Within DFT (LDA), tetradymite-type Sb2SeTe2 (R-3m) (under biaxial strain of -1% in the (0001) plane) is found to have a lowest optical-branch frequency at the BZ center (negative for an imaginary mode) of 50.73 1/cm.

Nb3RuCN2 (I4mm) (under 2 GPa) was studied in DFT-r2SCAN, where its cell parameter a equals 4.374 angstrom, its lattice parameter c equals 8.561 angstrom, its crystallographic density Dx equals 8.511 g/cm^3, its average nearest-neighbor distance ⟨dNN⟩ equals 2.147 angstrom, its smallest first-neighbour distance of nitrogen equals 2.122 angstrom and its distance from nitrogen to the furthest atom in its first coordination sphere equals 2.193 angstrom.

Within HSE06@PBE, MgHfTa2O8 (C2) is found to have a calculated energy band gap of 5.72 eV.

Within GW (G0W0@PBE), CuAu-ordered GaAlN2 (P-4m2) is found to have a calculated direct band gap of 4.085 eV.

Within PBE+D3(BJ), CsRbSnI6 (F-43m) (remark: without LO-TO splitting) is found to have an ω_max(Γ) of 155 1/cm.

SnReS2Se2 (P-6m2) was studied in DFT (LDA), where its density of states within about 0.2 eV of the Fermi energy equals 0.578 states/eV per atom.

A free-standing 2D crystal of MgGeI4 was studied in DFT-PBEsol, where its formation energy equals -0.92 eV atom⁻¹.

ScAl3N4 (Pm-3m) (+3% uniaxial deformation along [110], cell otherwise fixed) was studied in DFT-PBEsol, where its strain energy per atom equals 12.62 meV atom⁻¹ and its uniaxial stress (tension positive) equals 14.45 GPa.

Hf2Cr3Si (P63/mmc) was studied in DFT-PBE, where its formation energy equals -0.34 eV atom⁻¹.

Within DFT-r2SCAN, ScTaO4 (I41/a) is found to have a cell parameter a of 5.007 angstrom, a lattice parameter c of 10.48 angstrom, a crystallographic density Dx of 7.324 g/cm^3, an average nearest-neighbor distance ⟨dNN⟩ of 1.942 angstrom, a smallest first-neighbour distance of oxygen of 1.897 angstrom and a distance from oxygen to the furthest atom in its first coordination sphere of 1.897 angstrom.

Pb6SiO8 (P63mc) was studied in DFT-r2SCAN (remark: doubtful), where its harmonic mean of the directional hole effective masses equals 2.568 mₑ.

A free-standing 2D crystal of LiBr was studied in DFT-PBEsol, where its calculated energy band gap equals 5.35 eV.

Within DFT-PBE, Ni2SeTe (P-4m2) (remark: doubtful: it includes the strain energy of another functional's geometry) is found to have a formation energy of -0.10 eV atom⁻¹.

MoO2Br2 (Cc) (+4.5% shear, axes [001] and [010]) was studied in rev-vdW-DF2, where its average nearest-neighbor distance ⟨dNN⟩ equals 2.038 angstrom, its smallest first-neighbour distance of molybdenum equals 1.740 angstrom and its distance from molybdenum to the furthest atom in its first coordination sphere equals 1.765 angstrom.

Within DFT-PBE, ZrGe5N8 (R-3m) is found to have an average electron effective mass of 0.10 mₑ.

HfGeO4 (P-4m2) was studied in DFT-r2SCAN (remark: doubtful), where its harmonic mean of the directional hole effective masses equals 1.601 mₑ.

Within DFT-PBE, InGa2Al2Sb5 (R3m) (under biaxial strain of -1% in the (0001) plane) is found to have a strain along the (0001) plane normal of 0.496 %.

Zr6CN3 (R3) (+0.75% uniaxial strain along [0001]) was studied in DFT-r2SCAN, where its density of states within about 0.2 eV of the Fermi energy equals 0.597 states/eV per atom, its strain energy per atom equals 0.751 meV atom⁻¹ and its uniaxial stress (tension positive) equals 2.319 GPa.

Within EAM (force field), W3TaFe8 (P3m1) is found to have a bulk modulus B0 of 246 GPa.

Y2PtZn (P4/mmm) (under biaxial strain of +1% in the (001) plane) was studied in DFT-r2SCAN, where its density of states within about 0.2 eV of the Fermi energy equals 0.540 states/eV per atom, its mean Fermi speed equals 5.308 10⁵ m/s, its strain energy per atom equals 1.931 meV atom⁻¹ and its average in-plane normal stress (+ tensile, − compressive) equals 1.543 GPa.

Experimentally, HfO2 (P21/c) has a band gap of 5.7 eV (monoclinic). Within DFT-PBEsol, monoclinic HfO2 is found to have a calculated energy band gap of 3.97 eV.

HgZnSe2 (P3m1) was studied in PBE0, where its calculated direct band gap equals 1.511 eV.

Within PET-MAD-S 1.6 (machine-learned potential), NbC (P-6m2) (keeping the NbN lattice) is found to have a lowest optical-branch frequency at the BZ center (negative for an imaginary mode) of 453.4 1/cm.

SnGe3 (P3m1) was studied in DFT (LDA) (remark: doubtful), where its density of states within about 0.2 eV of the Fermi energy equals 0.088 states/eV per atom.